DFT results

At the r2SCAN level, interstitial H at the Σ5 (210)[001] symmetric tilt grain boundary in diamond-cubic Si (charge +1, one solute atom per 0.99 nm²) (remark: not checked against measurements; no finite-size charge correction) shows a segregation energy at the most stable site, relative to an interstitial site in bulk Si (negative = favorable segregation) of -0.38 eV.